DFT results

When the (111) surface of Th3Pd12Hg (Im-3m) (slab: large) is calculated with r2SCAN, the adsorption energy of H by r2SCAN is -0.691 eV, the adsorption energy of CO by r2SCAN is -1.61 eV and the adsorption energy of H less that of CO by r2SCAN is 0.92 eV.
When TaCuRb2S4 (Fddd) is calculated with QSGW, the theoretical band gap is 4.49 eV.
We ran r2SCAN on the (10-1) facet of Hf7SiO16 (Pc) and found that its surface energy is 1.34 J/m2.
We ran an optimally tuned hybrid (PBE-based, with a spin-orbit correction) on ilmenite-type TiZnO3 and found that its theoretical excess of the least direct gap over the band gap, by the optimally tuned hybrid is 0.02 eV.
When TiCu16Sr7O24 (C2) is calculated with r²SCAN+U, the volume is 13.1 Å³/atom.
When an O vacancy in ZnLa2O4 (Pnma) is calculated with the study of a defect in HSE06 (on r²SCAN's structures), the defect's donor level by HSE06, below the conduction-band bottom is 1.53 eV and the defect's deepest level by HSE06, from the nearer band edge is 1.87 eV.
When Ba4GeAs4 (P-43n) is calculated with r2SCAN, the formation energy is -1.20 eV/atom.
We ran r2SCAN on the (001) surface of Ti2MoIn (P4/mmm) and found that its surface energy is 1.60 J/m2.
We ran a search for hops corrected in HSE06 (with a learned potential, which alone relaxed some or all structures) on MgZrN2 (R-3m) (ion: Cu, by: interstitial, directions: 1) and found that its migration barrier for interstitial Cu along the easiest path, by HSE06 is 0.223 eV.
We ran r2SCAN on NbLa7Rb24Sb16O48 (Cm) and found that its magnetic moment is 0.00 μB/atom.
We ran G0W0@r²SCAN on triclinic CaGe2O5 (start: r²SCAN) and found that its least direct gap by G0W0 from r2SCAN is 5.51 eV and its excess of the least direct gap over the band gap by G0W0 from r2SCAN is 0.03 eV.
We ran r2SCAN on the (40-1) surface of Sc3AgN (C2/c) and found that its work function is 3.04 eV.
When RhH (Fm-3m) is calculated with r2SCAN, the largest atomic moment is 0.63 μB, the magnetisation is 0.52 T, the size of the spin polarisation at Fermi level is 43 % and the lead of parallel spins over the best other order is 35 meV per magnetic atom.
When CdMg2S3 (Cmc21) is calculated with r2SCAN, the magnetic moment is 0.00 μB/atom.
We ran band alignment (HSE06, as a correction to r²SCAN+rVV10) on the (001) facet of CdCu2SiTeSe3 (Cm) (remark: from the mean of two faces 0.3 eV apart) and found that its margin for making hydrogen at pH 7 by HSE06 is 0.25 eV, its margin for making oxygen at pH 7 by HSE06 is -0.06 eV and its limiting margin for splitting neutral water by HSE06 at the most stable face is -0.06 eV.
We ran r²SCAN+rVV10, against HSE06's band edges on Ga on Ge's site in β-GeS2 (P21/c) and found that its defect's acceptor level, above the valence-band top is 0.98 eV, its defect's deepest level, from the nearer band edge is 0.98 eV, its peak of the defect's emission is 2.07 eV and its defect's classical barrier to capture is 2.59 eV.